Calculated properties

Within rev-vdW-DF2, LiBa2Zn (space group R3m) is found to have a formation energy of -0.08 eV/atom.

Within r2SCANh, orthorhombic Ba5Nb2O10 (space group Cmc2_1) is found to have a formation energy of -3.10 eV/atom.

Within DFT-HSE06, wurtzite-derived Zn3MoN4 is found to have a complexity factor of the electrons in HSE06 of 2.5, an electron mass in HSE06, in the lightest direction of 1.49 mₑ, an electron mass in HSE06, in the heaviest direction of 2.58 mₑ, a least vertical distance from the electrons' band to the next, near its edge, in HSE06 of 0.01 eV, an assured complexity factor of the electrons in HSE06 of 1.6 and an assured density-of-states mass of the electrons in HSE06 of 2.55 mₑ.

Within r2SCANh, orthorhombic HgPt3O6 (space group Cmmm) is found to have a net magnetic moment of 0.00 μB/atom.